Simulation summary

formula  symmetry  experiment  functional  result
BaAl2TeBr6  P1  -  r2SCAN+rVV10  cell volume per atom 35.1 A^3/atom
ZnMoO2Br4  C2  -  r2SCAN+D4  magnetic moment per atom 0.00 μ_B/atom
NbS3  Pnma  NbS3 (type II, P21/m): band gap 0.38 eV (Peierls (CDW) gap 2Δ, below the Peierls transition, resistivity)  HSE  theoretical VBM–CBM gap 1.16 eV
Pt2MnAl  Fm-3m  -  r2SCAN, from the Fermi surface  average plasma frequency ω_p 5.19 eV